Computed values

a collision-limit estimate on CCSD(T)//PBE0-D3(BJ) run on the gas-phase reaction SbH2(OiPr) → SbH2 + OiPr (remark: not checked against measurements) finished: log10 k_∞ (s⁻¹), upper bound, 200 °C = -12.2, log10 k_∞ (s⁻¹), upper bound, 300 °C = -6.9, log10 k_∞ (s⁻¹), upper bound, 400 °C = -3.1
a collision-limit estimate on r²SCAN-D4//PBE0-D3(BJ) run on gas-phase reaction PbBr → Pb + Br (remark: not checked against measurements; spin-orbit coupling is treated only roughly) finished: log10 k_∞ (s⁻¹), upper bound, 200 °C = -16.1, log10 k_∞ (s⁻¹), upper bound, 300 °C = -10.9, log10 k_∞ (s⁻¹), upper bound, 400 °C = -7.3
a collision-limit estimate on PBE0-D3(BJ) run on gas-phase reaction HfCl4(NH2Me) → HfCl4 + MeNH2 (remark: not checked against measurements) finished: log10 k_∞ (s⁻¹), upper bound, 200 °C = 6.2, log10 k_∞ (s⁻¹), upper bound, 300 °C = 8.2, log10 k_∞ (s⁻¹), upper bound, 400 °C = 9.6
a collision-limit estimate on r²SCAN-D4//PBE0-D3(BJ) run on gas-phase reaction Hf(OEt)4 → Hf(OEt)3 + OEt (remark: not checked against measurements) finished: log10 k_∞ (s⁻¹), upper bound, 200 °C = -30.9, log10 k_∞ (s⁻¹), upper bound, 300 °C = -22.0, log10 k_∞ (s⁻¹), upper bound, 400 °C = -15.7
a collision-limit estimate on CCSD(T)//PBE0-D3(BJ) run on the gas-phase reaction Sn(tBu)(NMe2)3 → Sn(tBu)(NMe2)2 + NMe2 (remark: not checked against measurements) finished: log10 k_∞ (s⁻¹), upper bound, 200 °C = -7.1, log10 k_∞ (s⁻¹), upper bound, 300 °C = -2.3, log10 k_∞ (s⁻¹), upper bound, 400 °C = 1.1
a collision-limit estimate on ωB97M(2)//PBE0-D3(BJ) run on gas-phase reaction Ir(iPr-amd)(C2H4)2 → Ir(C2H4)2 + iPr-amd, iPr-amd: N,N'-diisopropylacetamidinato (remark: not checked against measurements; far from the other functionals) finished: log10 k_∞ (s⁻¹), upper bound, 200 °C = -19.3, log10 k_∞ (s⁻¹), upper bound, 300 °C = -12.2, log10 k_∞ (s⁻¹), upper bound, 400 °C = -7.3
a collision-limit estimate on PBE0-D3(BJ) run on gas-phase reaction LaCp2(NiPr2) → LaCp2 + NiPr2 (remark: not checked against measurements) finished: log10 k_∞ (s⁻¹), upper bound, 200 °C = -17.0, log10 k_∞ (s⁻¹), upper bound, 300 °C = -10.5, log10 k_∞ (s⁻¹), upper bound, 400 °C = -6.0
a collision-limit estimate on ωB97M(2)//PBE0-D3(BJ) run on gas-phase reaction Ir(guan)3 → Ir(guan)2 + guan, guan: N,N'-diisopropyl-2-dimethylamidoguanidinato (remark: not checked against measurements) finished: log10 k_∞ (s⁻¹), upper bound, 200 °C = -9.5, log10 k_∞ (s⁻¹), upper bound, 300 °C = -3.8, log10 k_∞ (s⁻¹), upper bound, 400 °C = 0.3
a collision-limit estimate on ωB97M-V//PBE0-D3(BJ) run on gas-phase reaction Ru(iPr-fmd)3 → Ru(iPr-fmd)2 + iPr-fmd, iPr-fmd: N,N'-diisopropylformamidinato (remark: not checked against measurements) finished: log10 k_∞ (s⁻¹), upper bound, 200 °C = -8.4, log10 k_∞ (s⁻¹), upper bound, 300 °C = -3.0, log10 k_∞ (s⁻¹), upper bound, 400 °C = 0.7
a collision-limit estimate on ωB97M(2)//PBE0-D3(BJ) run on gas-phase reaction LaCp3(SMe2) → LaCp3 + Me2S (remark: not checked against measurements) finished: log10 k_∞ (s⁻¹), upper bound, 200 °C = 10.2, log10 k_∞ (s⁻¹), upper bound, 300 °C = 11.6, log10 k_∞ (s⁻¹), upper bound, 400 °C = 12.5
a collision-limit estimate on r²SCAN-D4//PBE0-D3(BJ) run on gas-phase reaction Li(tfac) → Li + tfac, tfac: trifluoroacetylacetonato (remark: not checked against measurements) finished: log10 k_∞ (s⁻¹), upper bound, 200 °C = -37.0, log10 k_∞ (s⁻¹), upper bound, 300 °C = -27.5, log10 k_∞ (s⁻¹), upper bound, 400 °C = -20.9
a collision-limit estimate on ωB97M-V//PBE0-D3(BJ) run on gas-phase reaction Zn(dmae)2 → Zn(dmae) + dmae, dmae: 2-dimethylaminoethoxo (remark: not checked against measurements; unsure, as CCSD(T) disagrees) finished: log10 k_∞ (s⁻¹), upper bound, 200 °C = -24.0, log10 k_∞ (s⁻¹), upper bound, 300 °C = -16.1, log10 k_∞ (s⁻¹), upper bound, 400 °C = -10.5
a collision-limit estimate on ωB97M-V//PBE0-D3(BJ) run on the gas-phase reaction Ga(SMe)3 → Ga(SMe)2 + SMe (remark: not checked against measurements) finished: log10 k_∞ (s⁻¹), upper bound, 200 °C = -16.2, log10 k_∞ (s⁻¹), upper bound, 300 °C = -10.0, log10 k_∞ (s⁻¹), upper bound, 400 °C = -5.6
a collision-limit estimate on ωB97M(2)//PBE0-D3(BJ) run on gas-phase reaction [Bi(OiPr)3]2 → 2 Bi(OiPr)3 (remark: not checked against measurements) finished: log10 k_∞ (s⁻¹), upper bound, 200 °C = 10.8, log10 k_∞ (s⁻¹), upper bound, 300 °C = 12.4
a collision-limit estimate on ωB97M-V//PBE0-D3(BJ) run on gas-phase reaction [Au(triaz)]2 → 2 Au(triaz), triaz: 1,3-diisopropyltriazenido (remark: not checked against measurements) finished: log10 k_∞ (s⁻¹), upper bound, 200 °C = -27.0, log10 k_∞ (s⁻¹), upper bound, 300 °C = -18.5, log10 k_∞ (s⁻¹), upper bound, 400 °C = -12.6
a collision-limit estimate on PBE0-D3(BJ) run on gas-phase reaction Ni(allyl)(hfac) → Ni(hfac) + allyl, hfac: hexafluoroacetylacetonato (remark: not checked against measurements) finished: log10 k_∞ (s⁻¹), upper bound, 200 °C = -5.5, log10 k_∞ (s⁻¹), upper bound, 300 °C = -1.1, log10 k_∞ (s⁻¹), upper bound, 400 °C = 2.1
a collision-limit estimate on PBE0-D3(BJ) run on gas-phase reaction GeEt → Ge + Et (remark: not checked against measurements) finished: log10 k_∞ (s⁻¹), upper bound, 200 °C = -8.7, log10 k_∞ (s⁻¹), upper bound, 300 °C = -4.4, log10 k_∞ (s⁻¹), upper bound, 400 °C = -1.3
a collision-limit estimate on ωB97M-V//PBE0-D3(BJ) run on gas-phase reaction [Cu(OMe)]2 → 2 Cu(OMe) (remark: not checked against measurements; unsure, as CCSD(T) disagrees) finished: log10 k_∞ (s⁻¹), upper bound, 200 °C = -3.3, log10 k_∞ (s⁻¹), upper bound, 300 °C = 0.4, log10 k_∞ (s⁻¹), upper bound, 400 °C = 3.0
a collision-limit estimate on r²SCAN-D4//PBE0-D3(BJ) run on gas-phase reaction GaMeF2 → GaF2 + Me (remark: not checked against measurements) finished: log10 k_∞ (s⁻¹), upper bound, 200 °C = -15.5, log10 k_∞ (s⁻¹), upper bound, 300 °C = -9.7, log10 k_∞ (s⁻¹), upper bound, 400 °C = -5.6
a collision-limit estimate on PBE0-D3(BJ) run on gas-phase reaction AlBr3(AsH3) → AlBr3 + AsH3 (remark: not checked against measurements) finished: log10 k_∞ (s⁻¹), upper bound, 200 °C = 9.9, log10 k_∞ (s⁻¹), upper bound, 300 °C = 11.2, log10 k_∞ (s⁻¹), upper bound, 400 °C = 12.1
a collision-limit estimate on r²SCAN-D4//PBE0-D3(BJ) run on the gas-phase reaction AgCl(py) → AgCl + pyridine, py: pyridine (remark: not checked against measurements) finished: log10 k_∞ (s⁻¹), upper bound, 200 °C = 1.7, log10 k_∞ (s⁻¹), upper bound, 300 °C = 4.5, log10 k_∞ (s⁻¹), upper bound, 400 °C = 6.4
a collision-limit estimate on ωB97M-V//PBE0-D3(BJ) run on gas-phase reaction Rh(C5Me5)(CO)2 → Rh(C5Me5)(CO) + CO (remark: not checked against measurements; a ground state's spin is unsure) finished: log10 k_∞ (s⁻¹), upper bound, 200 °C = -4.7, log10 k_∞ (s⁻¹), upper bound, 300 °C = -0.7, log10 k_∞ (s⁻¹), upper bound, 400 °C = 2.1
a collision-limit estimate on r²SCAN-D4//PBE0-D3(BJ) run on gas-phase reaction SiEt4 → SiEt3 + Et (remark: not checked against measurements) finished: log10 k_∞ (s⁻¹), upper bound, 200 °C = -15.9, log10 k_∞ (s⁻¹), upper bound, 300 °C = -9.5, log10 k_∞ (s⁻¹), upper bound, 400 °C = -5.0
a collision-limit estimate on ωB97M(2)//PBE0-D3(BJ) run on gas-phase reaction AsMe2(nPr) → AsMe2 + nPr (remark: not checked against measurements) finished: log10 k_∞ (s⁻¹), upper bound, 200 °C = -10.1, log10 k_∞ (s⁻¹), upper bound, 300 °C = -4.9, log10 k_∞ (s⁻¹), upper bound, 400 °C = -1.3
a collision-limit estimate on PBE0-D3(BJ) run on gas-phase reaction PCl2(NCO) → PCl2 + NCO (remark: not checked against measurements) finished: log10 k_∞ (s⁻¹), upper bound, 200 °C = -19.7, log10 k_∞ (s⁻¹), upper bound, 300 °C = -13.1, log10 k_∞ (s⁻¹), upper bound, 400 °C = -8.5
a collision-limit estimate on ωB97M-V//PBE0-D3(BJ) run on gas-phase reaction Ti(NHMe)(NMe2)3 → Ti(NMe2)3 + NHMe (remark: not checked against measurements; unsure, as CCSD(T) disagrees) finished: log10 k_∞ (s⁻¹), upper bound, 200 °C = -18.3, log10 k_∞ (s⁻¹), upper bound, 300 °C = -11.8, log10 k_∞ (s⁻¹), upper bound, 400 °C = -7.3
a collision-limit estimate on ωB97M(2)//PBE0-D3(BJ) run on gas-phase reaction [Ga(CF3)3]2 → 2 Ga(CF3)3 (remark: not checked against measurements; the dimer is a loose pair) finished: log10 k_∞ (s⁻¹), upper bound, 200 °C = 10.0, log10 k_∞ (s⁻¹), upper bound, 300 °C = 11.7, log10 k_∞ (s⁻¹), upper bound, 400 °C = 13.0
a collision-limit estimate on PBE0-D3(BJ) run on the gas-phase reaction Mn(CO)4 → Mn(CO)3 + CO (remark: not checked against measurements; the functionals disagree widely; a ground state's spin is unsure) finished: log10 k_∞ (s⁻¹), upper bound, 200 °C = 5.1, log10 k_∞ (s⁻¹), upper bound, 300 °C = 7.6, log10 k_∞ (s⁻¹), upper bound, 400 °C = 9.3
a collision-limit estimate on ωB97M-V//PBE0-D3(BJ) run on gas-phase reaction Ge(NMe2)(OH)3 → Ge(OH)3 + NMe2 (remark: not checked against measurements) finished: log10 k_∞ (s⁻¹), upper bound, 200 °C = -14.7, log10 k_∞ (s⁻¹), upper bound, 300 °C = -8.7, log10 k_∞ (s⁻¹), upper bound, 400 °C = -4.5
a collision-limit estimate on PBE0-D3(BJ) run on gas-phase reaction SiH2Br2 → SiH2Br + Br (remark: not checked against measurements) finished: log10 k_∞ (s⁻¹), upper bound, 200 °C = -24.4, log10 k_∞ (s⁻¹), upper bound, 300 °C = -17.2, log10 k_∞ (s⁻¹), upper bound, 400 °C = -12.1
a collision-limit estimate on ωB97M-V//PBE0-D3(BJ) run on gas-phase reaction HfF3 → HfF2 + F (remark: not checked against measurements) finished: log10 k_∞ (s⁻¹), upper bound, 200 °C = -53.7, log10 k_∞ (s⁻¹), upper bound, 300 °C = -41.4, log10 k_∞ (s⁻¹), upper bound, 400 °C = -32.8
a collision-limit estimate on r²SCAN-D4//PBE0-D3(BJ) run on the gas-phase reaction TiCl3(OiPr) → TiCl3 + OiPr (remark: not checked against measurements) finished: log10 k_∞ (s⁻¹), upper bound, 200 °C = -26.7, log10 k_∞ (s⁻¹), upper bound, 300 °C = -18.7, log10 k_∞ (s⁻¹), upper bound, 400 °C = -13.0